First-principles data

| compound | symmetry | system | functional | Bader charge of Al (one atom 2.9 Å from the defect's centre) [e] | Bader charge of O (one atom 3.0 Å from the defect's centre) [e] | Bader charge of O (one atom 3.1 Å from the defect's centre) [e] | Bader charge of O (one atom 3.2 Å from the defect's centre) [e] | Bader charge of O (one atom 3.4 Å from the defect's centre) [e] | Bader charge of Al (mean over 2 atoms 3.6 Å from the defect's centre) [e] |
|---|---|---|---|---|---|---|---|---|---|
| α-Al2O3 | R-3c | Mg on Al's site next to Y on Al's site, charge -1 | DFT-r2SCAN | 2.51 | -1.65 | -1.63 | -1.65 | -1.61 | 2.51 |